DFT results

griceite (lithium fluoride), neutral Vac_F, supercell of 32 atoms, under lithium-rich conditions by GGA-PBE → E_form 1.0 eV